First-principles data

harmonic transition-state theory on RPBE//rev-vdW-DF2 run on decomposition of surface-bound SiHF2 to surface-bound SiF2 and hydrogen adatom on Mo(111) finished: log10 of the forward rate constant in s⁻¹ at 200 °C = 10.5, log10 of the forward rate constant in s⁻¹ at 300 °C = 11.0, log10 of the forward rate constant in s⁻¹ at 400 °C = 11.4, log10 of the backward rate constant in site⁻¹ s⁻¹ at 300 °C and unit coverages = 9.2
harmonic transition-state theory on r²SCAN+rVV10//rev-vdW-DF2 run on decomposition of surface-bound RuO(C2H5)F3 to surface-bound RuO(C2H4)F3 and hydrogen adatom on Ru(0001) (remark: the same calculation in rev-vdW-DF2 missed its lab check on barriers) finished: log10 of the forward rate constant in s⁻¹ at 200 °C = 5.4, log10 of the forward rate constant in s⁻¹ at 300 °C = 6.6, log10 of the forward rate constant in s⁻¹ at 400 °C = 7.5, log10 of the backward rate constant in site⁻¹ s⁻¹ at 300 °C and unit coverages = 3.7